First-principles data

Q: What does r2SCAN meta-GGA give for a chlorine-on-selenium substitution (site 1 of 8) in a sheet of Ti<sub>2</sub>Hf<sub>3</sub>Se<sub>8</sub>Te<sub>2</sub> (1-in-16 replacement)?
A: The energy of substitution is -0.7 eV.